DFT results

Formula & System & Theory & Remark & Energy of the conduction valley at 0.25 of the way from K to H relative to the band edge in the undoped host [eV] & Δ energy of the conduction valley 0.25 of the way from K to H above the CBM, doped vs. undoped [eV] & Valence-band maximum minus the K valence-valley energy, undoped host [eV] & Change on doping of the energy by which the K valence valley sits below E_V [eV] \\
\hline
2H-MoSe2 (P63/mmc) containing 2.0×10²¹ cm⁻³ substitutional I_Se defects (6.25% of Se sites) & neutral dopants periodically arranged in the layered bulk, cell fixed to the undoped r2SCAN+rVV10 one, spin-orbit interaction omitted & TASK on r2SCAN+rVV10 geometries & not checked against measurements & 0.032 & 0.267 & 0.330 & -0.017 \\